compound & space group & functional & calculated lowest direct bandgap [eV] \\
\hline
Al$_5$As$_6$Ga & P3m1 & PBE+D3(BJ) & 1.359 \\